[r2SCAN-D4//ωB97X-D3(BJ)] gas-phase ion-pair formation e⁻ + CoCp(CO)(PH3) → CoCp(CO)⁻ + PH3⁺ + e⁻ (remark: not checked against measurements; the double hybrid and the other functionals disagree): minimum energy thermochemically required for the reaction at 0 K = 9.90 eV
[HSE06 on r2SCAN+rVV10 geometries] Ta-doped 2H-MoTe2 (P63/mmc, 12.5% of Mo sites substituted, 1.6×10²¹ cm⁻³), neutral dopants periodically arranged in the layered bulk, cell fixed to the undoped r2SCAN+rVV10 one, spin-orbit interaction omitted (remark: not checked against measurements; the band is ill-defined at some k-points; the mass is rough, as the band is strongly mixed): folding-corrected band slope dE/dk at the Fermi surface relative to the undoped band's = 1.06
[HSE06 on r2SCAN geometries] amorphous InGaZnO_x (In/Ga/Zn molar ratio 4/1/1), O atom (bonded to 3 In; 3.13 Å from the defect) at an O vacancy holding two H (charge 0; as two H on metals; the missing O was bonded to 3 In and 1 Ga; nearest metals In at 2.2 Å, In at 2.2 Å, In at 2.2 Å, Ga at 2.3 Å and In at 3.1 Å) (remark: such values missed their lab check; a learned potential made the glass): C_Q(¹⁷O) = 5.88 MHz
[rev-vdW-DF2] reaction MoO2(acac)2* → MoO(acac)2* + O* on Mo(321), acac: acetylacetonate (remark: the barrier may be far too high, as the path may not begin at the reactant's lowest pose): breaking Mo-O bond distance at the TS = 2.25 Å, ν‡ (magnitude of the imaginary frequency, fixed slab) = 86 cm⁻¹, Bader charge on the adsorbate in the transition state (net) = -2.81 e, zero-point vibrational energy correction to the forward reaction barrier = -0.02 eV
[transition-state theory on RPBE//r2SCAN+rVV10] Pt(111) with 8.4 F per nm² on its terrace, etch step *PtF5 + *F → PtF6(g) (the Pt is an adatom, and takes F from the terrace), 1.07 nm² cell (remark: not checked against measurements; its electronic state is in doubt; the products lie above the transition state): log10 of the rate constant in reciprocal seconds for surmounting the barrier from the start of the path, at 25 °C = -0.5, log10 of the rate constant in reciprocal seconds for surmounting the barrier from the start of the path, at 250 °C = 5.0, log10 of the rate constant in reciprocal seconds for surmounting the barrier from the start of the path, at 600 °C = 7.9
[DFT (PBEsol)] wurtzite AlN with Be on 4.17% of the cation sites and O on 4.17% of the anion sites, stress-free, one quasi-random Al46Be2N46O2 cell, uniform polarization reversal through the layered hexagonal structure (remark: not checked against measurements): ΔE_sw (switching barrier) = 194.7 meV per formula unit, energy of the switched state referenced to the as-built state, dopants staying on the same sites = 0.8 meV per formula unit, c-axis spontaneous polarization, half the polarization change on switching = 133.2 μC cm⁻²
[PBE0-D3(BJ)/SMD//B3LYP-D4] Ti(OH)3-OTi(OH)3 + 2 HF reaction (aqueous, Ti-O cleavage, TiO2 cluster model), 3 more waters included explicitly, 1 mol dm⁻³ etchant with its components already associated, metal first takes up the new ligand (remark: this method missed its lab check; includes the metal's uptake of water; the metal may hold too few waters; forms with a further bridge, which can be much lower, were left out): reactant-complex free energy at 25 °C, referenced to the free reactants = 0.0 kJ mol⁻¹, ΔG of TS1 for Ti-F bond formation at 25 °C with respect to the separate reactants = 23.5 kJ mol⁻¹, relative Gibbs energy of intermediate 1 (bond intact, new group other than H2O on the metal center, 25 °C, separated reactants = 0) = 17.5 kJ mol⁻¹, ΔG‡ of TS2 (2 H transfers) measured from the separated reactants at 25 °C = 18.2 kJ mol⁻¹, ΔG of the second intermediate vs. separated reactants (bond intact, new ligand other than H2O on the metal, 25 °C) = -25.2 kJ mol⁻¹, TS3 free energy relative to infinitely separated reactants (Ti–F bond-forming step with 2 H transfers, T = 25 °C) = -5.4 kJ mol⁻¹
[r2SCAN on r2SCAN+rVV10 geometries] α-cristobalite SiO2(101) slab with single (Q3) silanols at a coverage of 4.9 nm⁻², Al atom (in CH3Al; bonded to C, and to 2 O of the surface) of the adsorbed product of the step O-AlMe2* + H → O-AlMe* + CH4 (earlier: AlMe3 monomer binds at O-H and loses Me as CH4), adsorbed at a surface density of 0.61 × 10¹⁴ per cm² (remark: the product may have lower forms): Bader effective charge of aluminum in the ground state = 1.66 e, Al Bader charge (core-hole state, incl. hole charge) = 2.01 e, spin magnetic moment localised on the aluminum site in the ground state (GS) = 0.21 Bohr magnetons, site-resolved Al spin moment after core-hole creation = 0.35 Bohr magnetons, Bader electrons gained by the adsorbate upon core-hole creation (overestimates the charge transfer) = 0.33
[RPBE//rev-vdW-DF2] SiCl4* → SiCl3* + Cl* on Cu(111): apparent activation energy relative to the gas-phase reactant = 1.63 eV
[HSE06 hybrid DFT] ζ-niobium pentoxide, interstitial Ta atom (remark: a lower state may be missing; spin-orbit coupling matters here, and is left out; less sure for a partly filled d or f shell; an unsure finite-size correction; the host's gap is unsure; the guest may have taken a host atom's site; this method missed its lab check): transition level (5+/3+) above E_v = 3.51 eV, transition level (5+/3+) below E_c = 0.66 eV
[PBE0-D3(BJ)/SMD//B3LYP-D4] aqueous Al-O scission with H2O2 as the etching species (no O-O cleavage, Al(OH)2(H2O)-OAl(OH)2(H2O) cluster for Al2O3), microsolvated by 3 extra waters, 1 mol/L etchant, metal binds the entering ligand first (remark: this method missed its lab check; includes the metal's uptake of water; the metal may hold too few waters; forms with a further bridge, which can be much lower, were left out): Gibbs free energy of the product complex relative to the separated reactants at 25 °C = 2.4 kJ mol⁻¹
[ωB97M-V//ωB97X-D3(BJ)] O⁻ formation from gas-phase MoO2Br⁻ by neutral loss of MoOBr (remark: not checked against measurements; unsure, as CCSD(T) disagrees; a ground state's spin is unsure): E_diss at 0 K = 7.23 eV
[rev-vdW-DF2] the reaction SiF3* → SiF2* + F* on Si-terminated Mo3Si(110) (remark: this method missed its lab check): activation energy (E_a) relative to the adsorbed reactant state = 0.44 eV
[RPBE//r2SCAN+rVV10] otherwise H-terminated Si(001)-(2×1), reaction Br* + H* → HBr(g) (recombinative desorption) at neighbouring atoms of two dimers in one row (Si-Br and Si-H), surface cell area 2.36 nm² (remark: not checked against measurements): reaction energy to the separated products = 2.79 eV, ΔE(ads. products), pre-desorption reaction energy = 2.72 eV, desorption energy of the volatile product = 0.08 eV
[optB88-vdW//rev-vdW-DF2] SiH3SiH2 adsorbed on the Si-terminated HfSi(210) surface (b < c < a) (remark: the same calculation in rev-vdW-DF2 missed its lab check): formation energy relative to SiH4(g) and H2(g) = -1.67 eV
[B2GP-PLYP-D3(BJ)//ωB97X-D3(BJ)] the gas-phase dissociative ionization e⁻ + AlH(nBu) → Al(nBu) + H⁺ + 2 e⁻ (remark: not checked against measurements): minimum energy thermochemically required for the reaction at 0 K = 15.57 eV
[HISS] monoclinic hafnium oxide, La dopant on a Hf site complexed with an interstitial H atom, total spin moment of 2 μB in the +2 charge state and 1 μB in the +1 charge state (remark: the same atoms are lower as another defect; such values missed their lab check): vertical luminescence energy for conduction-band electron capture, initial defect charge +2 = 4.31 eV
[ωB97M(2)//PBE0-D3(BJ)] gas-phase reaction Al(CH3)2Cp → Al(CH2)Cp + CH4 (remark: the same calculation in ωB97M-V missed its lab check on main-group barriers): ΔH‡ at 298 K for one step = 312.5 kJ mol⁻¹
[rev-vdW-DF2] Co(CH2CHCH)(CO)3 on Co/Si-terminated CoSi(100) with 3.8 preadsorbed CO per nm², 1.56 nm² surface supercell: length of the longest C-O bond within the adsorbed species = 1.18 Å
[r2SCAN+rVV10] initially bare amorphous Al2O3, after adsorbing 5.4 HCl per nm², removal of one surface atom as AlCl3(g), 1.11 nm² cell (remark: not checked against measurements; a rebuilt layer, which a real surface needn't reach; an upper bound; one patch of a glass that a learned potential made): E_rem, lowest value among the sites found, any ligands sourced from the surface = 2.99 eV
[B3LYP-D4/C-PCM] third transition state in the aqueous cleavage of the Si-N bond of Si(NH2)3-NHSi(NH2)3 (a cluster model of silicon nitride) by HF with H3O⁺, 3 further explicit waters, etchant at 1 mol/L, its parts already together, associative path; at this point: Si-O forms: Si-N bond distance (bond to the leaving group) = 1.754 Å, imag. freq. (abs. value) = 64 cm⁻¹, forming Si–O bond distance = 2.481 Å, attack angle relative to the bond to the leaving group = 81 deg
[r2SCAN-D4//ωB97X-D3(BJ)] the gas-phase dissociation AlCl2(dmp) → AlCl2 + dmp, dmp: 3-dimethylaminopropyl (remark: not checked against measurements): BDE at 0 K = 4.44 eV
[optB86b-vdW on r2SCAN geometries] Ti2AlN in P63/mmc, Co dopant on an Al site (remark: not checked against measurements): dissolution energy of Co with elemental bulk Co and Al as reference states = 1.21 eV
[transition-state theory with Eckart tunneling on PBE0-D3(BJ)//ωB97X-D3(BJ)] gas-phase silylation SiHCl3 + SiHCl3 → SiHCl2SiCl3 + HCl (remark: not checked against measurements): log10(k_∞/cm³ molecule⁻¹ s⁻¹) at 100 °C = -49.1, log10(k_∞/cm³ molecule⁻¹ s⁻¹) at 200 °C = -41.8, log10(k_∞/cm³ molecule⁻¹ s⁻¹) at 300 °C = -37.0, log10(k_∞/cm³ molecule⁻¹ s⁻¹) at 400 °C = -33.6